Simulation summary

HISS gives H_i near the a-HfO2/a-In3GaZn2O8 interface (0.2 Å from interface 1 in a-HfO2, bonded to 1 O for q = +1 and to 1 In + 1 Zn for q = -1) (remark: one site in one model; one charge is only metastable; the same calculation in HSE06 missed its lab check) a defect level (+1/-1) above EV of a-In3GaZn2O8 of 3.45 eV.
scalar-relativistic r²SCAN predicts that an isolated Fe⁰–Lu⁰ atom pair (most stable electronic state found) has an energy spacing of the two most stable electronic configurations identified at an interatomic distance of 0.7 Å of 0.69 eV, an energy spacing of the two most stable electronic configurations identified at an interatomic distance of 0.8 Å of 0.95 eV, an energy spacing of the two most stable electronic configurations identified at an interatomic distance of 1.5 Å of 0.76 eV, an energy spacing of the two most stable electronic configurations identified at an interatomic distance of 1.6 Å of 0.05 eV, an energy spacing of the two most stable electronic configurations identified at an interatomic distance of 1.8 Å of 0.73 eV and an energy spacing of the two most stable electronic configurations identified at an interatomic distance of 2 Å of 0.22 eV.
a collision-limit estimate on CCSD(T)//PBE0-D3(BJ) gives the gas-phase reaction SnMe2(NH2)2 → SnMe(NH2)2 + Me (remark: not checked against measurements) a log10 of the upper-bound first-order rate constant (s⁻¹) in the high-pressure limit at 200 °C of -12.3, a log10 of the upper-bound first-order rate constant (s⁻¹) in the high-pressure limit at 300 °C of -6.9 and a log10 of the upper-bound first-order rate constant (s⁻¹) in the high-pressure limit at 400 °C of -3.1.
optB88-vdW//rev-vdW-DF2 predicts that the MoO(NH2)(OH)(a) + H(a) → MoO(NH2)(a) + H2O(a) step on a β-Mo2N(001) slab with both Mo and N in the terminating layer (remark: the same calculation in rev-vdW-DF2 missed its lab check; the saddle is only one stage's, and another may be higher; a much lower path may exist; DFT didn't follow the whole path) has an activation energy relative to the separately adsorbed reactants of 1.66 eV.
PBE0-D3(BJ)/SMD//B3LYP-D4 predicts that the aqueous reaction HF + In(OH)2(OGa(OH)2(H2O))(H2O) → Ga(OH)3(H2O) + InF(OH)2(H2O) (undissociated molecules at 1 mol/L in pure water, no explicit solvent) (remark: checked against only a few measurements; the continuum hydrates HF too weakly) has a change in Gibbs energy on reaction at 25 °C of -3.5 kJ/mol.
a collision-limit estimate on ωB97M-V//PBE0-D3(BJ) gives the gas-phase reaction NbPhCl4 → NbCl4 + Ph (remark: not checked against measurements) a log10 of the upper-bound first-order rate constant (s⁻¹) in the high-pressure limit at 200 °C of -2.1, a log10 of the upper-bound first-order rate constant (s⁻¹) in the high-pressure limit at 300 °C of 1.6 and a log10 of the upper-bound first-order rate constant (s⁻¹) in the high-pressure limit at 400 °C of 4.3.
RPBE//rev-vdW-DF2 predicts that decomposition of surface-bound SiHF3 to SiF3* and H* on Ru/Si-terminated CsCl-type RuSi (110) (remark: the path may rise further; it probably has a faster way to split; only an estimate, as no saddle converged; the top lies below the separated reactants or products) has an energy of the activated complex relative to the reactant in the gas phase of 0.07 eV.
B3LYP-D4/C-PCM predicts that the second transition state in the aqueous oxidation of the Ge-H bond of GeF3-H by peracetic acid (3 further explicit waters, etchant at 1 mol/L, multistep oxidation; at this point: Ge-O forms) has a Ge–H distance to the leaving group of 1.522 Å, a magnitude of the imaginary vibrational frequency of 62 cm^-1, a Ge···O distance for the bond being formed of 2.891 Å and a forming bond–leaving group bond angle of 71 degrees.
rev-vdW-DF2 gives CH3CH(CH3)NCCH2 adsorbed on Ni/Si-terminated NiSi(111) a minimum bond length from adsorbed-species carbon to surface silicon of 1.90 Å, a minimum bond length from adsorbed-species nitrogen to surface silicon of 1.82 Å, a max. C-C bond length (adsorbate) of 1.53 Å and a longest C-N bond length in the adsorbate of 1.49 Å.
r2SCAN gives Co substituting for Ru at the metastable form of the coincidence interface of RuAl(110) with O-terminated α-quartz SiO2(0001) (preferred site, area per solute 1.26 nm², surface cell ratio 10:6, relative rotation 0°, residual SiO2 strain 1.1% / -1%) (remark: an idealized interface, with no sites tried inside the SiO2; the partner has distorted; the clean interface may be only metastable; the host has moments that may be an artifact; the interface was relaxed in a higher electronic state) a shortest Co-O distance from the solute of 2.17 Å, a shortest Co-Ru distance from the solute of 2.48 Å, a shortest Co-Al distance from the solute of 2.55 Å, a shortest Co-Si distance from the solute of 2.75 Å, a q_Bader of the Co solute of 0.39 e and a μ_Hirshfeld(Co solute) of 2.14 Bohr magnetons.
HSE06 ΔSCF on r²SCAN geometries gives a Ga_Zn-O_i pair in monoclinic InGaZnO4 (IGZO) (P2/m) (Ga and Zn ordered in rows, charge -1, on the O site with 2 Ga at 1.89 to 1.90 Å and 2 Zn at 1.99 to 2.34 Å, atom: Zn with 6 O at 1.99 to 2.25 Å, 2.0 Å from the defect) (remark: such values missed their lab check, which had only other elements) a ΔBE(Zn 2p) vs. defect-free bulk of -0.77 eV.
rev-vdW-DF2 predicts that the reaction Al(CH3CH(CH2)CH3)2Cl* → Al(CH3CH(CH2)CH3)Cl* + CH3CH(CH2)CH3* on Al-terminated θ-CuAl2(001) has an Al-C separation at the saddle point for the dissociating bond of 2.61 Å, an abs(ν_imag) at the TS, rigid slab of 64 cm^-1, a Bader charge on the adsorbate in the transition state (net) of -0.61 e and a zero-point energy correction to the forward activation energy of -0.01 eV.